First-principles data

α-ThSi2-type LaSi₂ by GGA-PBEsol → DOS within ~0.2 eV of EF 0.515 states/eV per atom
trigonal Mo2 N4 Nb1 Ru1 in P3m1 by AM05 → DOS within ~0.2 eV of EF 0.524 states/eV per atom
orthorhombic Si4 Ta1 Ti1 in Amm2 by TM → DOS within ~0.2 eV of EF 0.427 states/eV per atom
orthorhombic Ga1 Ru3 Sc2 in Cmmm by r²SCAN → DOS within ~0.2 eV of EF 0.832 states/eV per atom, directionally averaged bare plasma frequency 5.172 eV, direction-averaged ρλ 9.292 10⁻¹⁶ Ω m²
tetragonal Hf1 Ti1 Zn1 in P4/nmm by HSE → DOS within ~0.2 eV of EF 0.614 states/eV per atom, arithmetic mean of the Voigt and Reuss shear moduli 67.31 GPa, polycrystalline Young's modulus (Hill) 168.8 GPa, elastic stiffness constant C11 199.8 GPa, elastic stiffness constant C12 46.26 GPa, elastic stiffness constant C13 94.04 GPa
monoclinic Nb1 S4 Te2 W2 in Cm by optB88-vdW → DOS within ~0.2 eV of EF 0.407 states/eV per atom
cubic Ag1 Au1 Ca1 In1 in F4̄3m by MS1 → DOS within ~0.2 eV of EF 0.380 states/eV per atom, Fermi velocity averaged over the Fermi surface 9.293 10⁵ m/s
cubic La2 Pd1 Ru1 in Fm3̄m by vdW-DF → DOS within ~0.2 eV of EF 0.614 states/eV per atom, Fermi velocity averaged over the Fermi surface 3.524 10⁵ m/s
tetragonal Al6 Cu1 Ge1 La2 in P4mm by LAK → DOS within ~0.2 eV of EF 0.441 states/eV per atom
TiO3 in P63/mmc by SCAN → DOS within ~0.2 eV of EF 0.154 states/eV per atom
tetragonal Sc2 Zn1 Zr1 in P4/mmm by r2SCAN+rVV10 → DOS within ~0.2 eV of EF 0.983 states/eV per atom
monoclinic Al3 Ir1 in P2/c, lattice parameters set to AgAl₃ values by r²SCAN → DOS within ~0.2 eV of EF 0.390 states/eV per atom
orthorhombic Cr1 Ir1 Te1 in Cmcm by DFT-LDA → DOS within ~0.2 eV of EF 0.398 states/eV per atom
B2 FeSi by r²SCAN (remark: doubtful: the average over energy may be far from the value at the Fermi level itself, and can even change the other way) → DOS within ~0.2 eV of EF 0.284 states/eV per atom
monoclinic Ti1 Zr5 in C2/m by r2SCAN-L → DOS within ~0.2 eV of EF 1.801 states/eV per atom
orthorhombic B2 Co1 Mo2 in Immm, (001) in-plane biaxial strain of +1%, no out-of-plane cell relaxation by HISS → DOS within ~0.2 eV of EF 0.385 states/eV per atom, total energy per atom referenced to zero strain 5.238 meV/atom, average in-plane stress (tensile positive) 8.368 GPa
tetragonal La1 Ni1 P1 in I4₁md by OFR2 → DOS within ~0.2 eV of EF 0.476 states/eV per atom
TiPtGe in P-6m2 by DFT-LDA → DOS within ~0.2 eV of EF 0.541 states/eV per atom, Fermi velocity averaged over the Fermi surface 2.798 10⁵ m/s, directionally averaged bare plasma frequency 2.827 eV, basal-plane Drude plasma energy ħω_p 2.437 eV, intraband plasma energy for polarisation parallel to the c axis 3.478 eV, direction-averaged ρλ 20.22 10⁻¹⁶ Ω m²
monoclinic Al2 In1 Zn4 in C2/m by DFT-LDA → DOS within ~0.2 eV of EF 0.330 states/eV per atom
MoSi2-type Au₂Al in I4/mmm by r²SCAN → DOS within ~0.2 eV of EF 0.225 states/eV per atom, Fermi velocity averaged over the Fermi surface 12.26 10⁵ m/s
tetragonal Bi1 Ga2 Sr1 in P4/mmm by LAK → DOS within ~0.2 eV of EF 0.470 states/eV per atom
Al2RuPd in Fm-3m, on the lattice of Hf2RuPd by r2SCAN-L → DOS within ~0.2 eV of EF 0.539 states/eV per atom
orthorhombic Ga2 Mg3 Rh1 in Immm, +2% strain along the [100] axis, no transverse cell relaxation by HSE (remark: doubtful: it relaxed to a cell whose proportions differ from the given one's by over 8%) → DOS within ~0.2 eV of EF 0.381 states/eV per atom, total energy per atom referenced to zero strain 2.571 meV/atom, uniaxial tensile stress (negative in compression) 1.810 GPa
cubic Ag1 Sn2 in Fm3̄m by OFR2 (remark: doubtful) → DOS within ~0.2 eV of EF 0.514 states/eV per atom, Fermi velocity averaged over the Fermi surface 10.45 10⁵ m/s
orthorhombic B4 Ti1 Y1 in Immm, lattice parameters set to YZrB₄ values by MS2 → DOS within ~0.2 eV of EF 0.264 states/eV per atom
orthorhombic Ni1 O1 Zr3 in Cmcm, +2% isotropic strain within the (001) plane by HISS → DOS within ~0.2 eV of EF 0.449 states/eV per atom, total energy per atom referenced to zero strain 13.19 meV/atom, average in-plane stress (tensile positive) 6.528 GPa
rhombohedral Hf3 S2 Se1 Te3 in R3, -2% isotropic strain within the (0001) plane by DFT-LDA → DOS within ~0.2 eV of EF 0.275 states/eV per atom
cubic ordered Hf₀.₅Ti₀.₅Ru in Fm3̄m, (001) in-plane biaxial strain of +2.4%, no out-of-plane cell relaxation by r²SCAN → DOS within ~0.2 eV of EF 0.193 states/eV per atom, total energy per atom referenced to zero strain 28.53 meV/atom, average in-plane stress (tensile positive) 11.53 GPa
cubic Cu1 Ni1 Te1 in F4̄3m by HSE → DOS within ~0.2 eV of EF 0.391 states/eV per atom, Fermi velocity averaged over the Fermi surface 7.985 10⁵ m/s
RhCu3Al4 in P4/mmm by HSE → DOS within ~0.2 eV of EF 0.257 states/eV per atom
hexagonal Ba2 Ir1 in P6₃mc by optB88-vdW (remark: doubtful: it relaxed to a cell whose proportions differ from the given one's by over 8%) → DOS within ~0.2 eV of EF 0.680 states/eV per atom
tetragonal Au1 Ta2 in P4/nmm by vdW-DF-cx → DOS within ~0.2 eV of EF 0.702 states/eV per atom